DFT results

(101)-oriented α-cristobalite SiO2 with a single-silanol surface concentration of 4.9 × 10¹⁴ cm⁻², C atom (in C4H11N2Sb; bonded to 3 H and N; C-N 1.47 Å; one of 2 alike) of the adsorbed product of the step O-Sb(NMe2)2* + H → O-Sb(NMe2)(NMeCH2)* + H2 (earlier: Sb(NMe2)3 binds at O-H and loses NMe2 as HNMe2), adsorption density 0.61 nm⁻² by r2SCAN ΔSCF on r2SCAN+rVV10 geometries (remark: not checked against measurements; the product may have lower forms) → initial-state part of the C 1s shift (relative to C bonded to 3 H and N in gaseous Sb(NMe2)3) 0.92 eV
aluminum nitride, (B_Al + Zr_Al) complex, charge -1, spin 1, about Cs symmetry, nucleus: Al with 4 N at 1.90 to 1.91 Å, 2.97 Å from the atom with the most spin, mean of 2 alike by HSE06 hybrid DFT (remark: sensitive to the k-mesh; the isotropic part lacks core polarization) → a_iso(²⁷Al) 9.78 MHz, ²⁷Al dipolar hyperfine coupling b (A∥ = a_iso + 2b) 3.66 MHz
Ge(100)-p(2×2) (clean, buckled dimers), N atom (in C9H17N2Zr; bonded to 2 C and Zr, and to Ge of the surface) of the adsorbed product of the step ZrCp(NMe2)3 → Zr(C5H5)(NMe2)2* + NMe2*, adsorption density 0.78 nm⁻² by PBEsol ΔSCF on r2SCAN+rVV10 geometries (remark: its lab check passed, but had no case like this; the product may have lower forms) → EB(N 1s) (adsorbate-free surface E_vac = 0, calibrated to one experimental line) 403.83 eV
TaN(100) (cubic, clean, distorted), Cl atom (bonded to Ta of the surface) of reacted InCl3 (split into Cl2In (on Ta) and Cl (on Ta)), adsorption density 0.65 nm⁻² by RPBE ΔSCF on r2SCAN+rVV10 geometries (remark: not checked against measurements; the thin slab distorts; the surface is metastable, as it has a lower form; the slab is probably too thin, so it may be 0.4 eV off; other products may be lower) → Cl 2p3/2 binding energy shift relative to Cl bonded to In in gas-phase InCl3 (work function of the adsorbate-free surface added) -4.25 eV
polar orthorhombic hafnium oxide (No. 29), N_O, on O bonded to 3 Hf at 2.10 Å on average, magnetization 1 μB per cell at charge 0 and 0 μB per cell at charge -1, not the lowest-energy form at charge -1 by HISS (remark: this method missed its lab check) → E(0/−) - E_VBM 3.04 eV, E_CBM - E(0/−) 3.93 eV
silicon, (Zn_Si + Cr_i) complex, charge +1, spin 3/2, about C3v symmetry, nucleus: Si with 4 Si at 2.36 to 2.40 Å and 1 Cr at 2.87 Å, 2.87 Å from the atom with the most spin, mean of 3 alike by PBEsol on HSE06 geometries (remark: may be spin-contaminated) → spin density integrated over the atom's Voronoi cell 0.036 electrons
Al1 N1 Ti2 (No. 194), interstitial chlorine diffusion, rate-limiting saddle for three-dimensional diffusion, Cl bonded to 3 Ti and 3 Al, with host N atoms pushed off their ideal sites by r2SCAN meta-GGA → QTAIM atomic charge q(Cl) -1.38 e, V_Bader(Cl) 17.8 Å3
amorphous Ga2O3, O atom (bonded to 3 Ga; 2.91 Å from the defect) at interstitial H (charge +1; as a hydroxyl; nearest metals Ga at 2.4 Å, Ga at 2.5 Å, Ga at 3.0 Å, Ga at 3.1 Å and Ga at 3.2 Å) by r2SCAN meta-GGA (remark: such values missed their lab check; a learned potential made the glass) → oxygen-17 quadrupolar coupling C_Q 5.84 MHz, asymmetry ηQ of the quadrupole coupling tensor 0.24
reconstructed hydroxylated (0001) surface of hexagonal La2O3 with 5.0 of its OH groups per nm² replaced by bromine, periodic surface cell, 1.20 nm² in area by r2SCAN+rVV10 (remark: a rebuilt layer, which a real surface needn't reach) → vacuum-referenced VBM of the slab's upper half -6.93 eV, conduction band minimum of the slab's upper half relative to vacuum -2.91 eV
non-crystalline In-Zn oxide of metal composition In:Zn = 1:3, O atom (of those within 4 Å) whose 1s level changes most at an O vacancy (charge +2) by r2SCAN with a full core hole (remark: such values missed their lab check; a learned potential made the glass; some sites include a lasting rearrangement of the glass) → average defect-induced shift in the oxygen K-edge absorption onset over the 8 sites with 2 In and 2 Zn bonded neighbours, each referenced to the same atom without the defect -0.14 eV, average defect-induced shift in the oxygen K-edge absorption onset over the 14 sites with 1 In and 3 Zn bonded neighbours, each referenced to the same atom without the defect 0.07 eV, O K-edge NEXAFS onset shift from the defect-free reference at the same atom, averaged over 8 sites with 4 Zn nearest neighbors -0.29 eV, 34-site average of the O K-edge NEXAFS centroid shift with respect to the same atom in the defect-free cell -0.06 eV, defect-induced shift of the O K-edge XAS centroid for the same atom (lowest of 34 sites) -1.03 eV, highest value over 34 sites of the oxygen K-edge X-ray absorption centroid shift, referenced to the same atom without the defect 0.58 eV
wurtzite Zn0.67Mg0.33O(0001) film sandwiched between Al-terminated NiAl(001) electrodes under short-circuit conditions, 8 cation planes thick, ordered alloy with zigzag chains of the rarer cation, CsCl-type NiAl strained to fit the film, single domain, planes counted from the interface that the polarization points away from by r2SCAN+rVV10 (remark: not checked against measurements; an interface reacted) → DOS at the Fermi level in cation layer 1 0.017 per eV per cation, DOS at the Fermi level in cation layer 2 0.011 per eV per cation, DOS at the Fermi level in cation layer 3 0.011 per eV per cation, DOS at the Fermi level in cation layer 4 0.010 per eV per cation, DOS at the Fermi level in cation layer 5 0.0074 per eV per cation, DOS at the Fermi level in cation layer 6 0.0065 per eV per cation
substitutional In on an Hf site near the amorphous HfO2/amorphous InGa3Zn2O8 interface, site in the amorphous HfO2 film, 5.7 Å off interface 1, CN = 7 (O) by r2SCAN meta-GGA (remark: one site in one model; shallow levels aren't counted) → stable charge state at the a-InGa3Zn2O8 VBM 1 e, defect charge state with the Fermi level at the conduction band edge of amorphous InGa3Zn2O8 -1 e
ordered Hf0.5Zr0.5O2 (No. 7), (Sr_Hf + Y_Hf) complex, polar orthorhombic phase, Hf and Zr in alternate (001) planes, charge 0, spin 1/2, about C1 symmetry, nucleus: Zr with 7 O at 2.06 to 2.23 Å, 2.13 Å from the atom with the most spin by HSE06 hybrid DFT (remark: a lower, rearranged state exists; the isotropic part is numerically unsure by about 3 MHz; the isotropic part lacks core polarization) → ⁹¹Zr Fermi contact term A_iso 13.5 MHz
alpha-alumina (No. 167), (Zr_Al + H_i) complex, charge +1, spin 1/2, about C1 symmetry, nucleus: Al with 6 O at 1.88 to 1.94 Å and 1 H at 1.95 Å, 1.95 Å from the atom with the most spin by r2SCAN on HSE06 geometries (remark: this charge is never the stable one; the isotropic part lacks core polarization) → a_iso(²⁷Al) -13.3 MHz, ²⁷Al dipolar hyperfine coupling b (A∥ = a_iso + 2b) 0.62 MHz
polar orthorhombic (Pca21) Hf0.75Zr0.25O2 with Ge on 6.25% of the cation sites, stress-free, one quasi-random Hf23Zr7Ge2O64 cell, uniform polarization reversal through the tetragonal structure by r2SCAN+rVV10 (remark: this method missed its lab check; real films switch at far lower fields) → Ec (intrinsic, max. path slope, forward) 9.8 MV/cm, theoretical intrinsic coercivity from the steepest slope of the polarization-reversal path, backward 11.3 MV/cm
zinc telluride (ZnTe), substitutional boron impurity at the zinc site, charge +1, no free-carrier scattering, 1e20 defects/cm³, 300 K, relaxation-time approximation by r2SCAN + T-matrix and Boltzmann transport (remark: this method missed its lab check on dopants that give free carriers; the defect's scattering is probably a little low) → frequency at which the cumulative κL reaches 50% of its total 0.91 THz, MFP below which phonons contribute 50% of the lattice thermal conductivity 440 nm